First-principles data

r2SCAN with HSE06 band edges predicts that AlNi on amorphous ZrO2 (remark: a learned potential made the glass; doubtful) has a barrier height Φ_Bp of 4.02 eV.

r2SCAN+rVV10 predicts that orthorhombic PdSi(101) deposited on rhombohedral KErS₂(101̄4), coincidence cell 2 (remark: this method failed a lab check: work of separation) has a work of separation (WoS) of 0.941 J/m2.